First-principles data

optB88-vdW//rev-vdW-DF2 predicts that HCO adsorbed on Ir(211) precovered with 9.1 CO per nm² (1.09 nm² cell) (remark: the same calculation in rev-vdW-DF2 missed its lab check on clean surfaces) has an E_form (ref. CH4(g), H2O(g), H2(g)) of 1.46 eV and a ΔΔE_ads vs. clean surface (positive = weaker binding) of 0.85 eV.
optB88-vdW//rev-vdW-DF2 predicts that AlClI(ads) on Ni2Al3(10-11) with Al termination (remark: the same calculation in rev-vdW-DF2 missed its lab check) has a formation energy ΔEf with respect to solid aluminum and gaseous HCl, HI and H2 of -3.77 eV.
r²SCAN gives interstitial H in amorphous In-Sc oxide (In:Sc = 5:1) (mean over sites, Fermi level at the conduction band minimum, against ½H2) (remark: a learned potential made the glass; not checked against measurements) a formation energy of the defect in the +1 charge state of -0.93 eV and a DFE in charge state -1 (hydride only in charge state -1) of 1.26 eV.
rev-vdW-DF2 gives atomic H adsorbed on Ru/Si-terminated CsCl-type RuSi(110) precovered with 12.3 Si per nm² (0.97 nm² surface supercell) (remark: this method missed its lab check on clean surfaces) a formation energy referenced to gas-phase H2 of -0.26 eV and a ΔΔE_ads vs. clean surface (positive = weaker binding) of -0.03 eV.
RPBE//rev-vdW-DF2 gives CHCHCHCHCHCH adsorbed on Rh(100) (remark: the same calculation in rev-vdW-DF2 missed its lab check) an energy of formation from CH4(g) and H2(g) of 6.64 eV.
HISS gives H interstitial near the interface of a-SiO2 and the (010) face of β-phase Ga2O3 (5.3 Å into the β-Ga2O3 from interface 2, bonded to 1 O at charge +1, bonded to 1 O at charge -1, Fermi level at the VBM of β-Ga2O3, against H2 molecules) (remark: one site in one model; not checked against measurements) a formation energy, charge state +1 of -3.69 eV.
HISS predicts that interstitial O near the interface of Al2SiO5 on GaN(0001) (3.1 Å into the amorphous Al2SiO5 from interface 2, the N face, (000-1), of GaN against Al2SiO5, bonded to 1 Al + 1 O at charge +1, bonded to 1 Al + 1 Si at charge -2, Fermi level at the VBM of GaN, against O2 molecules) (remark: one site in one model; not checked against measurements) has a formation energy, charge state +1 of 0.08 eV and a formation energy, charge state 0 of 0.74 eV.
optB88-vdW//rev-vdW-DF2 gives Zr(MeCp)2(CH3) adsorbed on Al-terminated D023-ZrAl3(110) (remark: the same calculation in rev-vdW-DF2 missed its lab check; some starts fell apart, so it may be short-lived) a formation energy referenced to solid Zr and gas-phase CH4 and H2 of 9.70 eV.
RPBE//rev-vdW-DF2 gives PH2 on the mixed aluminum/ruthenium-terminated RuAl (110) surface (remark: the same calculation in rev-vdW-DF2 missed its lab check) an energy of formation from PH3(g) and H2(g) of -1.59 eV.
optB88-vdW//rev-vdW-DF2 predicts that CH adsorbed on Al/Sc-terminated Al3Sc(111) precovered with 12.1 N per nm² (1.16 nm² cell) (remark: the same calculation in rev-vdW-DF2 missed its lab check on clean surfaces; the surface itself rearranges; the layer rearranges into a higher form than its reference, and a lower one may exist; the layer has a lower arrangement that the search missed; may include a further rebuilding of the surface) has an energy of formation from CH4(g) and H2(g) of -0.17 eV and a ΔΔE_ads vs. clean surface (positive = weaker binding) of -1.38 eV.
HISS gives interstitial O near the interface of amorphous HfO2 on monolayer WSe2 (0.2 Å into the monolayer WSe2 from interface 1, bonded to 1 Hf + 1 Se at charge 0, bonded to 3 Hf at charge -2, Fermi level at the VBM of monolayer WSe2, against O2 molecules) (remark: one site in one model; the defect moves or rebonds away from this site; not converged with the cell's size; its depth differs with its charge; not checked against measurements) a formation energy, charge state -2 of -0.81 eV.
HSE gives aluminum substituting for zirconium near the interface of amorphous ZrO2 on amorphous Al2O3 (4.7 Å into the amorphous ZrO2 from interface 1, at a site bonded to 6 O, Fermi level at the VBM of amorphous ZrO2, against fcc Al and hcp Zr) (remark: one site in one model; not converged with the cell's size; a hybrid's energy for a metal is a doubtful reference; not checked against measurements) a formation energy, charge state +1 of 3.07 eV.
HISS gives interstitial H near the HfO2/Ga-terminated GaAs(001) interface (0.1 Å into the GaAs from interface 2, the lower cation-terminated (001) face of GaAs against HfO2, bonded to 1 O at charge +1, bonded to 1 Ga + 1 Hf at charge -1, Fermi level at the VBM of GaAs, against H2 molecules) (remark: one site in one model; not checked against measurements) a formation energy, charge state +1 of -0.44 eV and a formation energy, charge state -1 of 2.02 eV.
HISS gives O-vacancy defect near the interface between HfO2 and GaN(0001) (3.7 Å into amorphous HfO2 from interface 1 (Ga face, (0001), of GaN), site bonded to 3 Hf, EF at the GaN VBM, relative to O2 molecules) (remark: one site in one model; includes a wider rearrangement of the stack; not converged with the cell's size; a lower structure may be missing; not checked against measurements) a formation energy, charge state +2 of -2.16 eV.
RPBE//rev-vdW-DF2 predicts that atomic Ru adsorbed on Ru(0001) precovered with 3.9 CO per nm² (1.02 nm² surface supercell) (remark: the same calculation in rev-vdW-DF2 missed its lab check on clean surfaces) has a formation energy, Ru(s) reference of 1.49 eV and a ΔΔE_ads vs. clean surface (positive = weaker binding) of 0.25 eV.
RPBE//rev-vdW-DF2 predicts that CH3CH(CH3)O adsorbed on the Pt (111) facet (remark: the same calculation in rev-vdW-DF2 missed its lab check) has an E_form (ref. CH4(g), H2O(g), H2(g)) of 3.85 eV.